At the r2SCAN level, TaV3C4 (I4/mmm) shows a volume of 9.6 Å^3/atom.
According to r²SCAN+U, ferrous chromate (Cmmm) has a maximum atomic magnetic moment μ_max of 3.84 μ_B, a μ_0M_s of 0.00 T, an absolute spin polarisation at the Fermi level of 0.0 % and a ferromagnetic stabilization energy relative to the lowest competing magnetic order of -33 meV per magnetic atom.
At the r²SCAN+U level, K14Co8O23 (C2/m) shows a volume of 17.2 Å^3/atom.
According to PBE, LiBaBi (Pnma) has a volume of 32.7 Å^3/atom.
At the r2SCAN level, BaPt2Ga3 (P6/mmm) shows a magnetization M of 0.00 Bohr magnetons per atom.
According to r2SCAN, RbAlGe2O6 (C2/m) has a ΔHf of -2.23 eV atom⁻¹.
According to r2SCAN, Sc2Fe2Ir4B (P4/mmm) has a ρ of 12.60 g cm⁻³, an energy relative to competing phases of 208 meV atom⁻¹, a cohesive energy per atom of 6.32 eV atom⁻¹ and a N(EF) of 0.44 per eV per atom.
According to r2SCAN, Y7Ni2B4C7 (I4/mmm) has a ΔHf of -0.60 eV atom⁻¹.